Q: What does r2SCAN with independent particles and r2SCAN's gap, at 2000 nm give for orthorhombic KNaPdTe$_{2}$ (Cmc2$_{1}$, orthorhombic) (gap: own, wavelength: 2000, thickness: 500)?
A: The refractive index at 2000 nm is 3.02 and the birefringence at 2000 nm is 1.105.